NiCo₂Cl₅Br (Cm) by PBEsol (remark: doubtful: it includes the strain energy of another functional's geometry) -> Ni₃Cl₅Br–Co₃Cl₅Br mixing energy (Cm endmembers as reference) 0.329 meV/atom